1. polar orthorhombic (Pca21) ZrO2 with uncompensated vacancies on 1.56% of the O sites, stress-free, Zr32O63 cell, uniform polarization reversal with the polar and spacer layers swapping roles: r2SCAN (remark: the same calculation in r2SCAN+rVV10 missed its lab check; real films switch at far lower fields) intrinsic switching field from the maximum slope of the energy path, forward 10.6 MV/cm, intrinsic coercive field from the maximum slope of the switching path, backward 8.2 MV/cm